First-principles data

compound & symmetry & case & theory & result \\
\hline
tetragonal Pt2Si & - & bismuth atom occupying a platinum lattice site (Bi_Pt), sublattice concentration 1/32 & vdW-DF2 & density of states within about 0.4 eV of the Fermi energy 0.332 states/eV per atom \\
Al3GaPSb3 & R3m, no. 160 & - & r²SCAN+SOC & density of states within about 0.4 eV of the Fermi energy 0.035 states/eV per atom \\
La6AsS5 & C2/m, no. 12 & - & MVS & density of states within about 0.4 eV of the Fermi energy 0.478 states/eV per atom \\
Pt12FeHf3 & P4/mmm, no. 123 & neutral hafnium vacancy (V_Hf) (site 1 of 2), 32-atom supercell & DFT-PBEsol & density of states within about 0.4 eV of the Fermi energy 0.684 states/eV per atom; electron spin polarization in an energy window around EF -14.49 %; total spin moment ms of the cell 9.433 μ_B; maximum atom-resolved spin moment 3.446 μ_B \\